Calculated properties

| Compound | Space group | Case | Functional | Remark | Result |
|---|---|---|---|---|---|
| surface step Al(N(CH<sub>3</sub>)<sub>2</sub>)* + H* → Al* + HN(CH<sub>3</sub>)<sub>2</sub>* on the Al-terminated Ni<sub>2</sub>Al<sub>3</sub>(10-11) surface | - | - | rev-vdW-DF2 | this method puts whole depositions too far uphill | energy change of the surface reaction, each species adsorbed on its own 0.13 eV |
| HfZrO<sub>4</sub> (HZO) | Pc | N interstitial, spin-polarized, total moment 0 μB at charge state +3 and 1 μB at charge state +2, not the lowest-energy structure but a metastable one at charge state +3 | DD-r2SCAN | - | (+2/+3) defect level above the top of the valence band 1.34 eV; (+2/+3) defect level below the bottom of the conduction band 4.99 eV |
| atomic Cl adsorbed on Si-terminated MnP-type RhSi(011) (axes b < a < c) precovered with 12.6 Si per nm² | - | slab area 1.58 × 10⁻¹⁴ cm² per cell | RPBE//rev-vdW-DF2 | the same calculation in rev-vdW-DF2 missed its lab check on clean surfaces; the surface itself rearranges; the search may have missed a lower arrangement of the layer | adsorption energy E<sub>ads</sub> (negative = bound) -3.21 eV; E<sub>ads</sub> − E<sub>ads</sub>(clean surface), positive if weaker 0.09 eV |
| hydroxylated α-Al2O3(1-102), with 4.1 terminal OH and 4.1 bridging OH per nm² | - | surface Al atom (bonded to 5 O, and to Cl of the adsorbate; 1.6 Å below the adsorbate-free surface's top heavy atom) beside reacted HCl (split into Cl (on Al) and H (on O)), coverage 0.82 per nm² | HSE06 ΔSCF on r2SCAN+rVV10 geometries | its lab check passed, but had no case like this; other products may be lower | Al 2p3/2 binding energy shift relative to the substrate peak 0.46 eV |
| CuAl<sub>2</sub> (copper dialuminide) | I4/mcm | pair of substitutional manganese (replacing copper) and interstitial nitrogen atoms, θ phase, supercell of 96 sites, pair separation 5.69 Å, no common host neighbour, N coordinated by 4 Al | r²SCAN | - | relaxation volume difference ΔΩ<sub>rel</sub> (pair minus sum of isolated defects) 0.3 Å³; maximum displacement d<sub>max</sub> of the host atoms 0.17 angstrom; partial charge on manganese from Bader analysis -1.88 e; shortest Mn-Cu interatomic distance 2.41 angstrom; offset Δr(Mn) from the lattice site 0.03 angstrom; partial charge on nitrogen from Bader analysis -2.41 e |
| hexagonal lanthana | - | pair made of an Al dopant on a La site and an Al dopant on a La site, charge +1, spin 1/2, about C1 symmetry, nucleus: O with 5 La at 2.74 to 2.81 Å and 6 O at 2.96 to 3.14 Å, with the most spin | r2SCAN on HSE06 geometries | in a test radical the isotropic part was over 25% off the all-electron value | isotropic part of the ¹⁷O hyperfine tensor -88.5 MHz; A<sub>dip</sub>(¹⁷O) (A∥ = A<sub>iso</sub> + 2A_dip) -117 MHz |
| the aqueous cleavage of the Ga-As bond of Ga(OH)2(H2O)-AsH2 (a cluster model of GaAs) by water | - | 4 further explicit waters, in pure water, hydrolysis | ωB97M-V/SMD//B3LYP-D4 | this method missed its lab check; includes the metal's uptake of water; the metal may hold too few waters | ΔG of INT relative to isolated reactants at 25 °C (bond uncleaved, no new non-water ligand on the metal) 16.2 kJ mol⁻¹ |
| H<sub>2</sub>* dissociation to 2 H* on CH<sub>2</sub>CHCH<sub>2</sub>/Ir(211) at a coverage of 1.8 CH<sub>2</sub>CHCH<sub>2</sub>/nm² | - | slab area 1.09 × 10⁻¹⁴ cm² per cell | harmonic transition-state theory on RPBE//rev-vdW-DF2 | it may split as it lands; the saddle is mainly another motion than the bond's breaking | log10 of the forward rate constant in s⁻¹ at 200 °C 8.3; log10 of the forward rate constant in s⁻¹ at 300 °C 8.9; log10 of the forward rate constant in s⁻¹ at 400 °C 9.3 |
| amorphous In-Ga-Zn oxide (In:Ga:Zn = 2:3:1) | - | Ga atom (neighbours O at 1.88, 1.92 and 1.95 Å; H at 1.51 Å; nearest metal Ga at 3.05 Å; 1.51 Å from the defect) at an O vacancy holding one H (charge -1; as H on metal; the missing O was bonded to 2 In and 2 Ga; nearest metals In at 1.6 Å, In at 2.1 Å, Ga at 2.2 Å, Ga at 2.3 Å and Zn at 3.4 Å) | HSE06 ΔSCF on r2SCAN geometries | not checked against measurements; a learned potential made the glass; metals trap two of the electrons, and in HSE06 such forms are almost never as stable as charge +1; without the cell's charged background, about 0.2 eV higher per unit of positive charge | Ga 2p core-level binding energy shift relative to the Ga average in the defect-free film 0.07 eV |
| dimerized silicon (100)-(2×1) with one Si–H bond per dimer atom | - | reaction Si-H* + Ge(OEt)4 → Si-Ge(OEt)3* + EtOH (ligand exchange on a hydrogen-ended surface), simulation box cross-sectional area: 1.18 nm2 | HSE06-D3(BJ)//r2SCAN+rVV10 with a ωB97M-V cluster correction | not checked against measurements | E<sub>ads</sub> before reaction (negative = bound) -0.68 eV; reaction energy from separated reactants to separated products -0.45 eV; reaction energy ΔE from non-interacting reactants to adsorbed products, desorption not included -1.04 eV; desorption energy of the gaseous byproduct 0.59 eV |
| wet-etch step in which aqueous OH⁻ breaks the Ge-O bond of the GeO<sub>2</sub> cluster model Ge(OH)<sub>3</sub>-OGe(OH)<sub>3</sub> | - | no further explicit solvent waters, etchant at 1 M, associative pathway | PBE0-D3(BJ)/SMD//B3LYP-D4 | this method missed its lab check; with so few waters the barrier may be far off | Δ‡G at 25 °C (greatest increase from the reactants or any preceding local minimum) 29.7 kJ mol⁻¹; log₁₀(k<sub>TST</sub>/s⁻¹) per bond (25 °C, [etchant] = 1 M) 7.6 |
| quartz-type germania | - | pair made of a Hf dopant on a Ge site and a Si dopant on a Ge site, charge 0, C1 symmetry, local vibrational mode: the 6th highest of 9, in a phonon gap | r²SCAN | its lab check passed, but had no case like this | harmonic vibrational wavenumber 667 1/cm; harmonic frequency with the defect's ²⁸Si replaced by ³⁰Si 660 1/cm |
| amorphous Ga-Zn oxide (Ga:Zn = 2:1) | - | O atom (neighbours Ga at 1.80 Å (which has 4 O), Zn at 1.88 Å (4 O), Ga at 2.02 Å (5 O)), defect-free, quenched sample 1, 1 eV broadening, energy scale calibrated to ZnO's measured peak | LAK with a full core hole on r2SCAN geometries | such values missed their lab check; a learned potential made the glass | oxygen K-edge XAS onset (0.25 Mb cross-section threshold) 532.32 eV; O K-edge XAS centroid (528–548 eV) 538.98 eV; photon energy of the 1st of 3 absorption maxima at the oxygen K edge 534.3 eV; absorption peak position E<sub>peak</sub> at the O K edge (peak 2 of 3) 537.8 eV; E<sub>peak</sub> (O K-edge absorption, peak 3 of 3) 544.4 eV |
| α-quartz SiO2 | P3221 | Sn on Si's site next to a vacancy of Si, net spin 0 μB at charge 0 and 1 μB at charge -1 | r2SCAN + one-dimensional multiphonon theory with HSE06 coupling | a lower electronic state was found; the same atoms are lower as another defect; the carrier changes its orbital on the way; one vibration describes it poorly; from an extrapolated curve; such values missed their lab check badly, and real capture can be far faster | electron capture cross-section σ<sub>n</sub> at 300 K via direct multiphonon emission, defect charge q = 0 before capture 6.8e-17 cm² |
| 4H-silicon carbide | - | pair made of an As dopant on a Si site and a Si-on-C antisite defect, 4H polytype, charge 0, spin 1/2, on the hexagonal site of C and the quasi-cubic site of Si, about Cs symmetry, nucleus: C with 4 Si at 1.87 to 1.90 Å, 3.38 Å from the atom with the most spin | HSE06 | this charge is never the stable one | smallest-magnitude principal value of the ¹³C hyperfine tensor 29.2 MHz; principal ¹³C hyperfine coupling constant of intermediate magnitude 29.2 MHz; principal ¹³C hyperfine coupling constant of largest magnitude 30.5 MHz; core spin-polarisation contribution to the ¹³C Fermi contact term 0.47 MHz |
| the aqueous cleavage of the Si-O bond of Si(OH)3-OSi(OH)3 (a cluster model of SiO2) by H3PO4 | - | 1 further explicit water, etchant at 1 mol/L, associative path | ωB97M-V/C-PCM//B3LYP-D4 | this method missed its lab check | ΔG of the product complex vs. separated reactants (25 °C) 18.3 kJ mol⁻¹ |
| amorphous multicomponent oxide with In, Ga and Zn cations in a mole ratio of 1:2:1 | - | O atom (neighbours Ga at 1.83 Å (which has 4 O), In at 2.10 Å (5 O), In at 2.16 Å (5 O)), melt-quench model no. 7, without defects, 1 eV smearing, energy calibration from the experimental ZnO peak position | r2SCAN with half a core hole | such values missed their lab check; a learned potential made the glass | oxygen K-edge XAS onset (0.25 Mb cross-section threshold) 532.04 eV; O K-edge XAS centroid (528–548 eV) 538.84 eV; photon energy of the 1st of 4 absorption maxima at the oxygen K edge 534.2 eV; absorption peak position E<sub>peak</sub> at the O K edge (peak 2 of 4) 536.1 eV; E<sub>peak</sub> (O K-edge absorption, peak 3 of 4) 537.5 eV; O K-edge NEXAFS peak position (4th of 4) 545.5 eV |
| Nb<sub>2</sub>N (diniobium nitride) | P-31m | interstitial O diffusion, highest saddle point for diffusion in the (001) plane, O coordinated by 4 Nb | r²SCAN | - | partial charge on oxygen from Bader analysis -1.30 e; V<sub>Bader</sub>(O) 9.9 Å³ |
| Zn4SeS3 | P-43m | Re on Zn's site, an ordered alloy | r2SCAN with HSE06 band edges | - | minimum stable charge q<sub>min</sub> -1 e |
| reaction of MoCl<sub>5</sub>(g) with 5/8 Si<sub>2</sub>H<sub>6</sub>(g) to give Mo(s), 5/4 SiCl<sub>4</sub>(g) and 15/8 H<sub>2</sub>(g) | - | - | RPBE//rev-vdW-DF2 | this method missed its lab check, putting depositions too far uphill | ΔE<sub>el</sub> for the reaction -3.02 eV; ΔG at 200 °C with each gas at 1 bar -3.66 eV; ΔG at 300 °C with each gas at 1 bar -3.78 eV; ΔG at 400 °C with each gas at 1 bar -3.90 eV |
| alpha-AlF<sub>3</sub> (01-12), 6-fold coordinated site | - | reaction Al* + F* + iPrOH(g) → Al(OiPr)* + HF(g) at a top Al atom (originally bonded to 6 F), periodic surface cell, 1.92 nm² in area | HSE06-D3(BJ)//r2SCAN+rVV10 | not checked against measurements | reaction energy of ligand uptake -0.05 eV |
| monoclinic (P21/c) HfO2 with Sr on 6.25% of the cation sites and compensating vacancies on 3.12% of the O sites | - | clamped to the polar phase's (001) plane at 0% biaxial strain, in its own lowest orientation, one quasi-random Hf30Sr2O62 cell | r²SCAN | not checked against measurements | ΔE relative to the polar Pca2_1 film -9.1 meV per formula unit |
| reaction [Pt(C<sub>3</sub>H<sub>4</sub>N<sub>2</sub>)(H<sub>2</sub>O)<sub>3</sub>]²⁺ + C<sub>3</sub>H<sub>4</sub>N<sub>2</sub> ⇌ [Pt(C<sub>3</sub>H<sub>4</sub>N<sub>2</sub>)<sub>2</sub>(H<sub>2</sub>O)<sub>2</sub>]²⁺ + H<sub>2</sub>O in aqueous solution | - | ligand, in any protonation state: imidazole | PBE0-D3(BJ)/SMD//B3LYP-D4 with no outer waters | the same calculation in ωB97M-V/SMD missed its lab check; the method's mean absolute error on like measurements is 10.0 log units | base-10 logarithm of the binding constant K at 25 °C 16.4 |
| HfN (hafnium mononitride) | Fm-3m | bound Cl–vacancy pair, with the vacancy on the N site,, Cl coordinated by 6 Hf and 12 N, vacancy formation energy included, Cl from HCl releasing H<sub>2</sub>, removed N referenced to elemental N | PBEsol on rescaled r2SCAN geometries | not checked against measurements | heat of solution without zero-point correction 6.07 eV; solution energy with zero-point vibrational energy (ZPVE) evaluated at the r2SCAN level 6.09 eV |
| amorphous oxide of In and Ga in the atomic ratio 2:1 | - | Ga atom (bonded to 4 O at 1.81 to 1.87 Å), quenched structure 5, no defects | HSE06 on r2SCAN geometries | such values missed their lab check; a learned potential made the glass | gallium-71 quadrupolar coupling C_Q -23.1 MHz |
| tetragonal perovskite BTO | - | Cu dopant on a Ti site | r²SCAN | the perfect host is probably unstable at 0 K; the spin is unsure | number of singly occupied orbitals in the 0 charge state 1; on-site magnetic moment of Cu in the 0 charge state, integrated over the PAW sphere 0.41 μB |
| Ni<sub>3</sub>Si (trinickel silicide) | Pm-3m | solute Ru atoms, chemical potentials bounded by the elemental phases or spontaneous vacancy formation, competing compounds not considered | RPBE on r2SCAN geometries | the same calculation in r2SCAN missed its lab check; this route is in doubt | activation energy for Ni-vacancy-mediated diffusion at equilibrium under Ni-rich conditions, referenced to the most stable site 2.36 eV; equilibrium activation energy Q for diffusion via Ni vacancies in the Si-rich limit, measured from its lowest-energy site 1.79 eV |
| F diffusion along the coincidence interface of Rh(111) with Al-terminated α-Al2O3(0001) | - | matched at 3:1 surface cells, rotated by 30°, Al2O3 strained by -2.2% and -2.2% | GGA-PBEsol | the same calculation in r2SCAN missed its lab check; an idealized interface; some host atoms leave their sites in the lowest form; the cell's two interfaces act on each other across the thin layer | interstitial F migration energy along [-101] 0.47 eV; interstitial F migration energy along [1-21] 0.47 eV |
| aqueous-phase rupture of the Si–Ge linkage in Si(OH)<sub>3</sub>-GeH<sub>3</sub>, a cluster mimicking SiGe, by HF<sub>2</sub>⁻ in the presence of NH<sub>4</sub>⁺ | - | associative route in 1 M pre-associated etchant with 3 extra explicit solvent waters | ωB97M-V/SMD//B3LYP-D4 | this method missed its lab check | Gibbs free energy of the reactant complex relative to the separated reactants at 25 °C 10.1 kJ mol⁻¹; relative Gibbs energy of TS1 (Si-F formation, 25 °C, separated reactants taken as zero) 41.5 kJ mol⁻¹; ΔG(INT1, adduct) at 25 °C relative to separated reactants 33.5 kJ mol⁻¹; G(TS2) − G(separated reactants) for the Si–Ge bond-breaking step at 25 °C 39.5 kJ mol⁻¹; G(INT2) − G(separated reactants) at 25 °C (bond broken, new group on the center) 20.3 kJ mol⁻¹; relative free energy of TS3 (2 H transfers, 25 °C, isolated reactants = 0) 31.8 kJ mol⁻¹ |
| metal–insulator–metal stack of o-Hf<sub>0.5</sub>Zr<sub>0.5</sub>O<sub>2</sub> and two W(001) contacts, enriched in oxygen by 6.0 atoms per nm² | - | O atom (bonded to 2 Zr at 2.02 to 2.20 Å and 1 W at 2.09 Å; 2.4 Å from the defect's centre; 1.8 Å into the orthorhombic Hf0.5Zr0.5O2 from the electrode's outer plane that the polarization points towards) at F on O's site (2.4 Å into the orthorhombic Hf0.5Zr0.5O2 from the electrode's outer plane that the polarization points towards) in a stack | r2SCAN ΔSCF | atoms' shifts narrowly missed their lab check; one small model of the interface; the stack has a lower, rebuilt form | XPS binding-energy shift of O 1s from the same atom's defect-free value 0.31 eV |
| Dy-doped wurtzite AlN with Dy on 25% of cation sites | - | 0 GPa, one Al<sub>36</sub>Dy<sub>12</sub>N<sub>48</sub> quasirandom supercell, spatially uniform +P to −P switching through P6_3/mmc | r²SCAN | the same calculation in r2SCAN+rVV10 missed its lab check; real films switch at far lower fields | forward-switching intrinsic E<sub>c</sub>, from the steepest gradient of the energy–polarization path 29.4 MV/cm; intrinsic coercive field from the maximum slope of the switching path, backward 27.0 MV/cm |
| first intermediate in the aqueous cleavage of the In-O bond of In(OH)2(H2O)-OIn(OH)2(H2O) (a cluster model of In2O3) by NH2OH (by its O) | - | 3 further explicit waters, etchant at 1 mol/L, a path on which the metal first binds the new group; at this point: with the bond whole and a new group other than water on the metal | B3LYP-D4/C-PCM | - | interatomic distance between In and N in the new bond 2.351 angstrom; entering group–reaction centre–leaving group bond angle 87 deg |